compound; symmetry; functional; mean distance from I to its 10 nearest neighbours [Å]; mean distance from Br to its 10 nearest neighbours [Å]
Sr4O2IBr3; Cm, #8; r2SCAN; 3.596; 3.553
Pb2Sb2O4IBr; Pm, #6; HSE06; 3.675; 3.571